{"formula": "LiMgAgTe2", "sg": "I-4m2", "xc": "TASK", "remark": "doubtful", "m_h* (harmonic average over directions) [m_e]": 0.540}